First-principles data

- low-density amorphous InGaZnO$_{4}$ (5.53 g/cm³), O atom (neighbours Ga at 1.83 Å (which has 4 O), Zn at 2.00 Å (5 O), In at 2.12 Å (4 O); 2.41 Å from the defect) at an O vacancy holding one H (charge 0; as H on metal; the missing O was bonded to 1 In and 2 Ga; nearest metals Ga at 1.7 Å, In at 2.3 Å, Ga at 2.5 Å, Ga at 3.5 Å and Zn at 3.6 Å): LAK on r²SCAN geometries (remark: a learned potential made the glass; it may ionize in a larger cell; this form is never the stable one in HSE06) s-projected atomic spin population (PAW sphere) 0.006 electrons, spin-up minus spin-down p occupancy of the atom's PAW sphere 0.055 electrons